DFT results

formula; case; functional; remark; result
amorphous SiO2 with 4.1 Si-CH3 per nm²; "C atom (in C4F5; bonded to F and 2 C) of reacted hexafluorobutadiene (split into C5H3F5 (with CH3 from the slab, with no bond to the surface) and F (on Si)), coverage 0.69 per nm²"; HSE06 ΔSCF on r2SCAN+rVV10 geometries; "not checked against measurements; one small patch, and a learned potential made the glass; other products may be lower"; core-level C 1s binding-energy shift (relative to C bonded to 2 C and F in gaseous C4F6) -0.48 eV
bare alpha-Al2O3 (0001); "C atom (bonded to 3 H and C; one of 2 alike) of intact adsorbed ZnEt2, coverage 0.73 × 10¹⁴ cm⁻²"; r2SCAN ΔSCF on r2SCAN+rVV10 geometries; "not checked against measurements; at best metastable, as a reacted form is lower"; "core-level C 1s binding-energy shift (relative to C bonded to 3 H and C in gaseous ZnEt2) -0.20 eV; initial-state part of the C 1s shift (relative to C bonded to 3 H and C in gaseous ZnEt2) 0.71 eV; final-state (screening) part of the C 1s shift (relative to C bonded to 3 H and C in gaseous ZnEt2) -0.91 eV"
pristine Ru(0001); "C atom (in C8H24N4Ta; bonded to 3 H and N; one of 8 alike) of reacted Ta(NMe2)5 (split into C8H24N4Ta (on Ru) and C2H6N (on Ru)), coverage 0.99 × 10¹⁴ cm⁻²"; RPBE ΔSCF on r2SCAN+rVV10 geometries; "not checked against measurements; other products may be lower"; core-level C 1s binding-energy shift (relative to C bonded to 3 H and N in gaseous Ta(NMe2)5, after adding the adsorbate-free surface's work function) 0.00 eV